Si, nearest-neighbor C_Si–C_Si pair, net spin 1 μB at charge -1 and 0 μB at charge -2 by r2SCAN (remark: the pair isn't bound at some charges) => mass-weighted structural difference ΔQ = (Σ m_i ΔR_i²)^½ between charge states -1 and -2 0.80 amu^½ Å, maximum atomic displacement between charge states -1 and -2 0.09 Å
4H-SiC, nearest-neighbor F_C–Fᵢ pair, on the quasi-cubic site of C, net spin 1 μB at charge +1 and 0 μB at charge 0 by DD-r2SCAN => mass-weighted structural difference ΔQ = (Σ m_i ΔR_i²)^½ between charge states +1 and 0 0.47 amu^½ Å, maximum atomic displacement between charge states +1 and 0 0.04 Å
GaN, nearest-neighbor Zn_Ga–V_Ga pair, net spin 2 μB at charge 0 and 3 μB at charge -1, in a metastable form at charge 0 by HISS (remark: the same atoms are lower as another defect; may be a broken-symmetry spin state; the spin is unsure) => mass-weighted structural difference ΔQ = (Σ m_i ΔR_i²)^½ between charge states 0 and -1 1.92 amu^½ Å, maximum atomic displacement between charge states 0 and -1 0.16 Å
ZrHfO₄ [Pc, No. 7], nearest-neighbor Mg_Hf–Hᵢ pair, net spin 1 μB at charge 0 and 0 μB at charge -1, in a metastable form at charge -1 by r2SCAN (remark: one charge is never the lowest (negative U)) => mass-weighted structural difference ΔQ = (Σ m_i ΔR_i²)^½ between charge states 0 and -1 2.34 amu^½ Å, maximum atomic displacement between charge states 0 and -1 0.15 Å
HfO₂ [Pca2₁, No. 29], In_Hf center, net spin 2 μB at charge +1 and 1 μB at charge 0 by DD-r2SCAN (remark: the same atoms are lower as another defect) => mass-weighted structural difference ΔQ = (Σ m_i ΔR_i²)^½ between charge states +1 and 0 3.35 amu^½ Å, maximum atomic displacement between charge states +1 and 0 0.16 Å